DFT results

formula & space group & system & method & remark & result \\
\hline
PdCu$_3$ & - & slab model of the (100) surface, ~7 Å thick & hybrid DFT (HSE06) & - & calculated band gap 0.0 eV \\
Pt$_2$BiSb & P-6m2, #187 & neutral Bi-site vacancy ($\mathrm{V_{Bi}}$), 32-atom supercell, referenced to the pure elements & hybrid DFT (HSE06) & doubtful: it includes the strain energy of another functional's geometry & defect formation energy 2.1 eV \\
V3PtN & C2/m & (110) surface, 10.6 Å film & r²SCAN+SOC & doubtful: it includes the strain energy of another functional's geometry & surface energy 2.7 J/m² \\
TiVSn$_2$S$_8$ & C2/m, #12 & neutral vanadium self-interstitial, periodic cell with 24 atoms & DFT (r2SCAN) & - & net spin moment of the cell 6.947 μB; largest spin moment on one atom 2.413 μB \\
TaPd$_2$Zn(110) & P4/mmm, #123 & 6.0 Å thick film & DFT (r2SCAN) & - & mean distance to the nearest neighbour 2.667 Å; distance between the film's outermost nuclei 4.217 Å; shortest distance between two atoms 2.633 Å \\
NaCl-type HfC & - & Cr replacing Hf ($\mathrm{Cr_{Hf}}$), 1 out of 16 & DFT (PBEsol) & doubtful & net spin moment of the cell 2.143 μB \\
Cd$_3$STe$_2$ & P3m1, #156 & - & hybrid DFT (HSE06) & - & lattice constant a 4.479 Å; lattice constant c 11.01 Å; density 5.423 g/cm³; mean distance to the nearest neighbour 2.692 Å; shortest distance between two atoms 2.544 Å \\
Na$_2$H$_6$PtO$_6$ & P-3, #147 & two-dimensional structure, 2L & HISS+SOC & - & electron affinity 0.8 eV \\